Crystal & Space group & System & Method & Remark & Result \\
\hline
Ti3Mo5N8 & Pmm2 & -1.5% uniaxial strain along [001] & DFT-r2SCAN & - & density of states within about 0.4 eV of the Fermi energy 0.300 states/eV per atom; total energy per atom referenced to zero strain 3.701 meV atom⁻¹; σ (uniaxial, tension positive) -7.662 GPa \\
intermetallic ZrMnSn$_{2}$ & Pmm2, no. 25 & ferromagnetic & DFT-PBE & - & density of states within about 0.4 eV of the Fermi energy 0.718 states/eV per atom; spin polarization near E$_{F}$ -19.02 %; largest on-site spin moment 3.085 μ_B \\
iron cobalt sulfide FeCo$_{3}$S$_{8}$ & R$\bar{3}$, no. 148 & - & DFT-PBE & - & density of states within about 0.4 eV of the Fermi energy 0.527 states/eV per atom; spin polarization near E$_{F}$ 36.60 %; largest on-site spin moment 0.660 μ_B \\
intermetallic Au$_{8}$In$_{3}$Bi & P$\bar{6}$m2, no. 187 & - & vdW-DF-C09 & doubtful & density of states within about 0.4 eV of the Fermi energy 0.307 states/eV per atom \\
intermetallic Au$_{2}$CuSn$_{3}$ & C2/m, no. 12 & ε$_{biax}$ = -3.6% in the (100) plane, all other strains zero & DFT-PBEsol & - & density of states within about 0.4 eV of the Fermi energy 0.340 states/eV per atom; total energy per atom referenced to zero strain 40.72 meV atom⁻¹; mean in-plane stress σ$_{∥}$ (positive = tensile) -9.329 GPa \\
titanium vanadium niobium oxide TiV$_{2}$NbO$_{8}$ & Cmm2, no. 35 & +4.5% [001]/[100] shear strain & DFT-PBEsol & - & density of states within about 0.4 eV of the Fermi energy 0.381 states/eV per atom; spin polarization near E$_{F}$ 88.29 %; largest on-site spin moment 1.426 μ_B \\
ruthenium molybdenum silicide RuMo$_{3}$Si$_{8}$ & Cmmm, no. 65 & lattice fixed to that of RuCo$_{3}$Si$_{8}$ & DFT-PBE & - & density of states within about 0.4 eV of the Fermi energy 0.555 states/eV per atom \\
ZrGeSi$_{2}$S$_{8}$ & I$\bar{4}$, no. 82 & - & DFT (LDA) & - & density of states within about 0.4 eV of the Fermi energy 0.389 states/eV per atom \\